First-principles data

| compound | space group | case | method | remark | result |
|---|---|---|---|---|---|
| zirconium silicate | I4$_1$/amd | Al$_{\mathrm{Si}}$ defect, charge 0, spin 1/2, about Cs symmetry, nucleus: Zr with 8 O at 2.07 to 2.30 Å, 2.22 Å from the atom with the most spin | PBEsol on HSE06 geometries | a lower, rearranged state exists; the isotropic part lacks core polarization | Zr-91 spin-dipolar hyperfine constant A$_{dip}$ (A∥ = A$_{iso}$ + 2A_dip) 0.33 MHz |
| bare θ-TaN(0001), ending in Ta | - | C atom (in C4H12NSi; bonded to 3 H and Si) of reacted SiMe2(NMe2)2 (split into C4H12NSi (on Ta) and C2H6N (on Ta)), coverage 1.12 per nm² | RPBE ΔSCF on r2SCAN+rVV10 geometries | its lab check passed, but had no case like this; the surface is metastable, as it has a lower form; other products may be lower; the hole is probably overscreened in this small cell | BE(C 1s) relative to the Fermi edge with single-line experimental calibration 284.43 eV |